Simulation summary

r2SCAN+rVV10 predicts that K2Pa2USe6 in C2/m has a product of resistivity and electron mean free path along the least favourable axis of 514 ×10⁻¹⁶ Ω m² and a degree of transport spin polarisation of 100 %.

DFT-r2SCAN predicts that AlZn₁₁Ba in C2/m, #12 has a product of resistivity and electron mean free path along the least favourable axis of 24.3 ×10⁻¹⁶ Ω m².

DFT-r2SCAN predicts that Ga₆RhY₂ in P3̄m1, #164 has a product of resistivity and electron mean free path along the least favourable axis of 14.6 ×10⁻¹⁶ Ω m².

DFT-r2SCAN predicts that YMg2Co in Cmcm has a product of resistivity and electron mean free path along the least favourable axis of 40.7 ×10⁻¹⁶ Ω m².

DFT-r2SCAN gives Ir₂MgO₆ in P4₂/mnm, #136 a product of resistivity and electron mean free path along the least favourable axis of 97.3 ×10⁻¹⁶ Ω m².

DFT-r2SCAN gives IrRu₅V₄ in C2/m, #12 a product of resistivity and electron mean free path along the least favourable axis of 26.4 ×10⁻¹⁶ Ω m².

DFT-r2SCAN gives Sn₂Ag₂Mg₂Y in R3̄m, #166 a product of resistivity and electron mean free path along the least favourable axis of 22.4 ×10⁻¹⁶ Ω m².

DFT-r2SCAN predicts that AuPt₈Sr₃ in R3m, #160 has a product of resistivity and electron mean free path along the least favourable axis of 14.9 ×10⁻¹⁶ Ω m².